DFT results

Within HSE06, a phosphorus vacancy defect in zinc-blende GaP (charge +2, spin 1/2, about C3v symmetry, nucleus: P with 4 Ga at 2.31 to 2.39 Å, 2.31 Å from the atom with the most spin, mean of 3 alike) (remark: this charge is never the stable one) is found to have a spin density integrated over the atom's Voronoi cell of 0.015 electrons, a local p-channel spin population (PAW-sphere projection) of 0.005 electrons and a Nd↑ − Nd↓ in the atom's PAW sphere of 0.001 electrons.
Within a collision-limit estimate on PBE0-D3(BJ), the gas-phase reaction SnCl4(py) → SnCl4 + pyridine (py: pyridine) (remark: not checked against measurements) is found to have an upper bound on log10(k∞/s⁻¹) at 200 °C of 10.8, an upper bound on log10(k∞/s⁻¹) at 300 °C of 12.1 and an upper bound on log10(k∞/s⁻¹) at 400 °C of 12.9.
Au4Zr (Pnma) (r2SCAN-relaxed structure, b < a < c) was studied in r2SCAN + Boltzmann transport with a constant relaxation time (remark: this method missed its lab check on Hall coefficients for a constant mean free path), where its ordinary Hall coefficient for B ∥ a and ωcτ ≪ 1 at 295 K (RH < 0 for electrons) equals -7.15 ×10⁻¹⁰ m³/C, its ordinary low-field Hall coefficient RH for B ∥ b at 295 K (negative for electrons) equals -7.50 ×10⁻¹⁰ m³/C, its weak-field ordinary Hall constant at 295 K for a c-axis field (positive if hole-like) equals -4.30 ×10⁻¹⁰ m³/C and its ordinary RH at 295 K (low-field limit, directional average, negative if electron-like) equals -6.32 ×10⁻¹⁰ m³/C.
atomic F adsorbed on Ni-terminated δ-Ni2Si(100) (axes b < a < c) was studied in detailed balance with unit sticking on rev-vdW-DF2 (remark: this method missed its lab check on binding energies), where its log10(k_des/s⁻¹) at 200 °C equals -35.3, its log10(k_des/s⁻¹) at 300 °C equals -26.7 and its log10(k_des/s⁻¹) at 400 °C equals -20.6.
the aqueous cleavage of the B-O bond of B(OH)2-OSi(OH)3 (a cluster model of borosilicate glass) by HF with HCl (3 further explicit waters, etchant at 1 mol/L, its parts already together, associative path) was studied in ωB97M-V/C-PCM//B3LYP-D4 (remark: this method missed its lab check), where its free energy of activation ΔG_act (25 °C, max. rise from reactants or any prior minimum) equals 36.7 kJ/mol and its log10 of the pseudo-first-order Eyring rate constant per bond in s⁻¹ at 25 °C and 1 mol/L preassociated etchant equals 6.4.
Within RPA+rSE@PBEsol//r2SCAN+rVV10, SiCl4 adsorbed on an amorphous Si3N4 surface carrying 4.3 F and 4.3 NH per nm² (molecular adsorption, coverage 0.86 nm⁻²) (remark: not checked against measurements; one small patch, and a learned potential made the glass; the surface is metastable, as it has a lower form) is found to have an adsorbate binding energy Eb (more negative = stronger binding) of -0.42 eV.
the gas-phase oxidative addition Ru(CO)4 + SiH2Cl2 → RuH(SiHCl2)(CO)4 was studied in ωB97M-V//ωB97X-D3(BJ) (remark: this method missed its lab check on transition metals' reaction enthalpies), where its reaction enthalpy ΔHr (298 K) equals -170.2 kJ/mol, its free enthalpy of reaction ΔrG at 100 °C and 1 bar equals -103.4 kJ/mol, its free enthalpy of reaction ΔrG at 200 °C and 1 bar equals -85.0 kJ/mol, its free enthalpy of reaction ΔrG at 300 °C and 1 bar equals -66.7 kJ/mol and its free enthalpy of reaction ΔrG at 400 °C and 1 bar equals -48.5 kJ/mol.
Within HSE06 on r2SCAN geometries, an O atom (bonded to 2 In and 2 Ga; 2.65 Å from the defect) at an O vacancy (charge +2; the missing O was bonded to 2 In and 1 Ga; nearest metals Ga at 1.8 Å, In at 2.5 Å, In at 2.6 Å, In at 2.9 Å and In at 3.4 Å) in amorphous ternary oxide containing indium and gallium in a mole ratio of 2 to 1 (remark: such values missed their lab check; a learned potential made the glass; includes a lasting rearrangement of the glass) is found to have a ¹⁷O quadrupole coupling C_Q (eQV_zz/h) of 4.09 MHz.
Within r2SCAN, an O atom (bonded to 1 In, 1 Ga and 2 Zn; to 1 In, 1 Ga and 1 Zn without the defect; 3.35 Å from the defect) at interstitial H (charge -1; as a hydroxyl; nearest metals Zn at 2.4 Å, In at 2.6 Å, In at 2.6 Å, Zn at 2.8 Å and In at 3.2 Å) in glassy InGaZnO4 (remark: not checked against measurements; a learned potential made the glass; it may ionize in a larger cell; metals trap two of the electrons, and in HSE06 such forms are almost never as stable as charge +1; includes a lasting rearrangement of the glass; without the cell's charged background, about 0.2 eV higher per unit of positive charge; with the core hole its sign may differ) is found to have an initial-state oxygen 1s core-electron binding energy minus its mean value in the film without defects of -0.05 eV and an O 1s binding energy shift in the initial-state approximation, relative to the same atom without the defect of 0.14 eV.
Within rev-vdW-DF2, atomic O adsorbed on Mo(110) precovered with 1.7 (Cp) per nm² (1.75 nm² cell) is found to have a Bader charge on the adsorbate (net) of -1.10 e, a ΔΦ_ads of 0.07 eV and a highest harmonic wavenumber of the adsorbate of 483 cm-1.
A magnesium interstitial defect in cubic diamond (C) (chemical potentials referenced to the elemental phases) was studied in r2SCAN with HSE06 band edges (remark: a lower state may be missing; not checked against measurements), where its energy of defect formation with the Fermi level at the gap centre equals 17.58 eV and its stable charge state q at midgap EF equals 1 e.
N_i (intralayer) in free-standing monolayer 1T-SnSe2 was studied in r2SCAN+rVV10, where its most stable charge state for EF at midgap equals 0.00 e.